Computed values

r²SCAN run on RuAl (Pm3̄m, cubic), interstitial O paired with F sitting off-centre in the Ru vacancy, CsCl type structure, 108-site supercell, 2.90 Å apart, sharing no host neighbours, F beside 2 Al, O beside 2 Al finished: shortest oxygen-aluminum distance = 1.78 Å
rev-vdW-DF2//r2SCAN+rVV10 run on clean GaP(001)-2×4 with heterodimers, reaction Sb(CH3)3(g) → Sb(CH3)2* + CH3* (dissociative adsorption; Sb(CH3)2 goes to the P atom and CH3 to the Ga atom) at the two atoms of one dimer (bare Ga and bare P), 2.36 nm² surface cell (remark: not checked against measurements) finished: initial-state adsorption energy ΔE_ads (negative if energetically favourable) = -0.83 eV, ΔE from reactants at infinite separation to product = -1.05 eV
LAK on r2SCAN geometries run on amorphous phase of In-Ga-Zn-O with 3:1:1 cation stoichiometry, O atom (bonded to 4 In; 3.13 Å from the defect) at an O vacancy (charge 0; the missing O was bonded to 2 In and 1 Ga; nearest metals In at 1.4 Å, Ga at 1.8 Å, In at 2.9 Å, In at 3.3 Å and Zn at 3.5 Å) (remark: such values missed their lab check; a learned potential made the glass; includes a lasting rearrangement of the glass) finished: nuclear quadrupole coupling constant C_Q of ¹⁷O = 2.28 MHz
r2SCAN+rVV10 on rev-vdW-DF2 geometries run on pristine Au(111), ordered monolayer of the alcohol C18H38O (R-OH → RO* + ½ H2, R = octadecyl), molecular coverage 4.58 nm⁻², 1 per periodic cell (remark: this kind of calculation missed its lab check; such changes were mostly too negative; without the herringbone reconstruction) finished: work-function modification Δϕ due to the coating = -0.79 eV
detailed balance with unit sticking on r2SCAN+rVV10//rev-vdW-DF2 run on cyclo[CH(SiCl3)CHCHCHCH] adsorbed on Si-terminated Mo5Si3(110) (remark: the same calculation in rev-vdW-DF2 missed its lab check on binding energies) finished: base-10 logarithm of the desorption rate constant in s⁻¹ at 200 °C = 0.5, base-10 logarithm of the desorption rate constant in s⁻¹ at 300 °C = 3.8, base-10 logarithm of the desorption rate constant in s⁻¹ at 400 °C = 6.0
r2SCAN+rVV10 run on hydroxylated m-HfO₂(1̄11) with 2.3 terminal and 2.3 bridging OH groups per nm², band of the skeletal bend at S bonded to C and three O (the lower in wavenumber of 2 such; 2 modes per cell) at the reacting site after the step OH* + MeSO3H → O3SMe* + H2O, 1.3 nm² supercell (remark: the product may have lower forms) finished: assigned motion's contribution to the vibrational band = 63 %
TASK on r2SCAN geometries run on Si (Fd-3m) with Zn on 1.56% of the Si sites (7.7×10²⁰ cm⁻³), periodic array of neutral dopants, at the undoped r2SCAN lattice, no spin-orbit coupling (remark: the same calculation in HSE06 missed its lab check; the band is ill-defined at some k-points; the mass is rough, as the band is strongly mixed) finished: hole Drude effective mass = 0.398 m₀, unscreened plasma frequency = 2.32 eV
r2SCAN+rVV10 run on monoclinic HfO₂ (P21/c) alloyed with Ti at 6.25% of the metal sites, coherent with the (001) plane of the polar phase at +2% biaxial strain, in its own most stable orientation, one SQS supercell (Hf₃₀Ti₂O₆₄) (remark: not checked against measurements) finished: relative energy (polar Pca2_1 film = 0) = -76.6 meV per formula unit
rev-vdW-DF2 run on hydroxylated α-cristobalite SiO₂(101) (single silanols, 4.9 OH/nm²), band of the bend of CH bonded to two C and Hf (the 3rd highest in wavenumber of 4 such; 6 modes per cell) at the reacting site after the step O-H* + Hf(MeCp)2Me(OMe) → O-Hf(MeCp)2Me* + MeOH, 1.6 nm² supercell (remark: not checked against measurements; the product may have lower forms) finished: infrared intensity I_⊥ (per cell, field perpendicular to the surface plane) = 17 km/mol
r2SCAN on HSE06 geometries run on 4H-SiC (P63mc), P on Si's site next to Ti on Si's site, 4H polytype, charge 0, spin 1/2, on the quasi-cubic site of Si and the quasi-cubic site of Si, about C1 symmetry, nucleus: Si with 4 C at 1.87 to 1.90 Å, 3.03 Å from the atom with the most spin (remark: the isotropic part lacks core polarization) finished: isotropic hyperfine constant a(²⁹Si) = -26.6 MHz, anisotropic part b of the silicon-29 hyperfine interaction (where A∥ = a + 2b) = -0.81 MHz
HSE06 run on zinc blende Si₀.₅Ge₀.₅, Pd-for-Si substitution (Pd_Si), an ordered alloy, charge -1, spin 1/2, about C1 symmetry, nucleus: Pd with 4 Ge at 2.39 to 2.42 Å, part of the defect and with the most spin (remark: transition-metal guests' couplings missed their lab check; not the lowest state that a search found; the ground state is unsure; sensitive to the k-mesh; the orbital term is left out, and may be large) finished: axial term (A∥ − a)/2 of the hyperfine interaction with the palladium-105 nucleus = -20.9 MHz
GGA-PBEsol run on manganese substituting for copper at the coincidence interface between Al-terminated θ-CuAl₂(001) and N-terminated WC-type TaN(0001), one impurity atom per 1.08 nm², near-coincidence match of 3:15 surface cells, in-plane rotation 15°, misfit accommodated by straining TaN 0.1% and -3.7% (remark: the same calculation in r2SCAN missed its lab check; an idealized interface, with no sites tried inside the TaN; the fracture surfaces are metastable; the conductor would break within itself first) finished: Rice-Wang strengthening energy per solute atom (positive = strengthening, negative = embrittling), solute remaining on the CuAl₂ surface = 0.04 eV
HSE06 run on monoclinic ZrO₂ (P2₁/c, monoclinic), Au-for-Zr substitution (Au_Zr), charge +2, spin 1/2, about C1 symmetry, nucleus: O with 1 Au at 2.07 Å and 3 Zr at 2.25 to 2.61 Å, 2.56 Å from the atom with the most spin finished: isotropic hyperfine parameter a for ¹⁷O = -11.5 MHz, anisotropic ¹⁷O hyperfine coupling constant b (A∥ = a + 2b) = -9.68 MHz, ¹⁷O C_Q = -8.26 MHz, electric field gradient asymmetry parameter = 0.20, net spin within the atom's Voronoi cell = 0.057 electrons, s-projected spin magnetization within the atom's PAW sphere = 0.002 electrons
r2SCAN with semicore states run on amorphous phase of In-Ga-Zn-O with 10:1:1 cation stoichiometry, 60 In atoms, quenched structure 7, no defects (remark: such values missed their lab check, which had only other elements; a learned potential made the glass) finished: mean absolute C_Q(¹¹⁵In) (all sites) = 231 MHz, ¹¹⁵In QCC C_Q (mean magnitude over the 31 atoms with an oxygen coordination number of 5) = 239 MHz, ¹¹⁵In QCC C_Q (mean magnitude over the 29 atoms with an oxygen coordination number of 6) = 223 MHz
r2SCAN ΔSCF on r2SCAN+rVV10 geometries run on TiN(111) with a complete O monolayer at the would-be N positions and 1/3 ML of H bound to O, C atom (in C2H5Zn; bonded to 3 H and C) of the adsorbed product of the step O-H* + ZnEt2 → O-ZnEt* + C2H6, θ = 1.08 nm⁻² (remark: its lab check passed, but had no case like this; an idealized termination; the product may have lower forms; the hole is probably overscreened in this small cell) finished: E_B(C 1s) (E_F = 0, calibrated to one experimental line) = 285.69 eV
optB88-vdW//rev-vdW-DF2 run on Ru(acac)2(CO)₂* → Ru(acac)(CO)₂* + acac* on Ru(101̄5)/CH₃ (4.1 CH₃ per nm²), 1.69 nm² cell, acac: acetylacetonate (remark: the same calculation in rev-vdW-DF2 missed its lab check on clean surfaces' barriers; any barrier to entering the layer is left out; DFT didn't follow the whole path) finished: apparent activation energy relative to the gas-phase reactant = -1.96 eV
LAK on r2SCAN geometries run on Ga₂O₃ in the amorphous state, O atom (bonded to 3 Ga at 1.84 to 1.95 Å), quenched structure 6, no defects (remark: such values missed their lab check; a learned potential made the glass) finished: nuclear quadrupole coupling constant C_Q of ¹⁷O = 4.58 MHz
rev-vdW-DF2 run on solid Nb(C9H18N)4 (C9H18N has SMILES CC(C)(C)C(=[N-])C(C)(C)C), molecular crystal, space group Pnna, 4 formula units per primitive cell (remark: this method missed its lab check on differences between like compounds; this functional's sublimation energies depend on the pseudopotentials) finished: static-lattice sublimation energy = 176.4 kJ mol⁻¹, ΔH_subl at 298 K (est., static energy less 2RT) = 171.5 kJ mol⁻¹, negative of the intermolecular contribution to the lattice energy (−U_inter) = 179.0 kJ mol⁻¹, negative of the monomer deformation energy in the crystal (−E_def) = -2.6 kJ mol⁻¹
r2SCAN+rVV10 run on bare Cu(111) surface, band of the bend of CH bonded to two C (the 3rd highest in wavenumber of 8 such; 2 modes per cell) at the reacting site after the step aniline → NHPh* + H* (aniline dissociates at a bond to H), 0.9 nm² supercell (remark: not checked against measurements; the product may have lower forms) finished: infrared intensity I_⊥ (per cell, field perpendicular to the surface plane) = 0.9 km/mol
r2SCAN+rVV10 on r2SCAN geometries run on initially clean Al(111) with 14.5 H atoms added per nm², recoil ejection of AlH from the surface, center-of-mass impulse on AlH along the outward normal, with its Al atom 1.58 Å below the highest atom and 3 Al-H bonds to the substrate, cell area 0.83 nm², T = 0 K (remark: the same calculation in r2SCAN missed its lab check on differences between elements' cohesive energies) finished: neutral AlH removal energy at frozen geometry = 5.03 eV
GGA-PBEsol run on hexagonal La₂O₃(0001) hydroxylated to 10.0 OH groups per nm², band of the bend of OH bonded to three La (the higher in wavenumber of 2 such; 6 modes per cell) at the reacting site after the step O-H* + MoO2Cl2 → O-MoO2Cl* + HCl, 1.2 nm² supercell (remark: not checked against measurements; one of several forms of this termination; the product may have lower forms) finished: infrared intensity I_⊥ (per cell, field perpendicular to the surface plane) = 15 km/mol
r2SCAN+rVV10 run on acetic acid adsorbed on hydroxylated α-Al2O3(1-102), with 4.1 terminal OH and 4.1 bridging OH per nm², non-dissociative adsorption, θ = 0.82 nm⁻² (remark: a bond of the surface opens) finished: net QTAIM charge of the adsorbate = -0.35 e, E_vac(after adsorption) − E_vac(before adsorption) = -0.40 eV
rev-vdW-DF2 run on step Si₃H₈* → SiH₃SiH₂SiH₂* + H* on EtCp-precovered NiSi(111) (Ni/Si termination, 1.9 EtCp nm⁻²), 1.54 nm² surface supercell (remark: this method missed its lab check on clean surfaces' barriers; a lower path, on which other bonds change too, may exist) finished: activation barrier relative to the adsorbed reactant = 0.67 eV, reverse activation energy relative to the separately adsorbed products = 1.85 eV, apparent activation energy relative to the gas-phase reactant = 0.03 eV
GGA-PBEsol run on Zn_2 cluster on bare TiSi₂(001) with the C54 (Strukturbericht) structure, lowest-energy motif found, surface reactions not excluded (remark: the same calculation in r2SCAN+rVV10 missed its lab check; it reacts with the surface, and a lower structure may well be missing; the thin slab distorts; the surface is metastable, as it has a lower form) finished: E_f/atom, referenced to the bulk metal = 0.26 eV, cohesive energy per atom of the adsorbed cluster, including its bonding to the surface, vs. free atoms (positive = bound) = 1.33 eV
r²SCAN run on zinc-blende GaAs (F-43m), B on Ga's site next to Cu on Ga's site, charge -2, atom: Cu with 4 As at 2.36 to 2.38 Å, part of the defect finished: ground-state Bader charge of Cu = 0.19 e
ωB97M-V//ωB97X-D3(BJ) run on gas-phase dissociation Hf(OMe)4(py)⁻ → Hf(OMe)3(py) + OCH3⁻, py: pyridine (remark: not checked against measurements) finished: D(0 K) = 3.37 eV
ωB97M-V/SMD//B3LYP-D4 run on transition state 1 of the Ti(OH)₃-OTi(OH)₃ + HF₂⁻ reaction in water (Ti–O scission, cluster model of TiO₂), 1 further explicit water, etchant at 1 mol/L, a path on which the metal first binds the new group; at this point: Ti-F forms finished: Ti–O(leaving group) Wiberg bond index = 0.98, q_IAO(central Ti) = 1.50 e, IAO-derived partial atomic charge on the O being displaced = -0.77 e, Wiberg bond order of the Ti–F bond being formed = 0.09
PBEsol ΔSCF on HSE06+D3(BJ) geometries run on amorphous SiO2 on monolayer MoS2, S atom (bonded to 3 Mo at 2.35 to 2.36 Å; 1.0 Å from the defect's centre; 1.8 Å into the monolayer MoS2 from the interface) at an S vacancy (charge +1; spin moment 1 μB; 1.5 Å into the monolayer MoS2 from the interface) in a stack (remark: atoms' shifts narrowly missed their lab check; one small model of the interface; includes a wider rearrangement of the stack; atoms move off their sites) finished: ΔE_B^initial(S 2p) vs. the same atom without the defect = 0.33 eV, final-state (screening) contribution to the S 2p binding energy shift relative to the same atom in the defect-free structure = -0.19 eV
LAK on r2SCAN geometries run on amorphous phase of In-Ga-Zn-O with 2:3:1 cation stoichiometry, O atom (bonded to 2 In and 1 Ga; 3.36 Å from the defect) at an O vacancy holding one H (charge +1; as H on metal; the missing O was bonded to 1 In, 1 Ga and 2 Zn; nearest metals Zn at 1.9 Å, Zn at 2.0 Å, Ga at 2.1 Å, In at 2.4 Å and In at 3.3 Å) (remark: such values missed their lab check; a learned potential made the glass) finished: nuclear quadrupole coupling constant C_Q of ¹⁷O = 5.40 MHz
RPBE//rev-vdW-DF2 run on SiH(CH3)3 adsorbed on Mo(110) precovered with 7.1 CH3 per nm², 1.12 nm² cell (remark: the same calculation in rev-vdW-DF2 missed its lab check on clean surfaces) finished: binding energy to the surface (negative if bound) = 0.32 eV
rev-vdW-DF2 run on reaction C₂H₅* + O* → CH₃CH* + OH* on the Ir(100) surface (remark: this method missed its lab check) finished: activation barrier with respect to the separately adsorbed reactants = 0.59 eV
r2SCAN+rVV10 run on clean InSb(110), neutral Bi atom on Sb's site, 1.80 nm² cell finished: average Bi–host bond length in the topmost atomic layer = 2.89 Å, average Bi–host bond length for Bi in the second atomic layer = 2.89 Å, average Bi–host bond length for Bi in the third atomic layer = 2.90 Å, mean Bi–host nearest-neighbor distance in the fourth atomic layer = 2.88 Å, average bond length between a Bi atom in the sixth atomic layer and its host neighbors = 2.88 Å